DFT results

r2SCAN gives LaMnAgSi₂ in I4̄m2 an unscreened free-electron (Drude) plasma energy of 3.47 eV, a smallest principal Drude plasma energy ħω_p of 3.39 eV, a lowest plasmon energy of 14.26 eV, a solar absorptance α_s (opaque) of 51 %, a luminous transmittance of a 10 nm thick film of 25 % and a width of the hyperbolic region of 0.00 eV.
r2SCAN predicts that Sc₄NiPt₂Ag in R3̄m has a L* of 68, a CIE 1976 a* coordinate of 6, a CIELAB b* of 16 and a chroma in the CIE L*a*b* colour space of 17.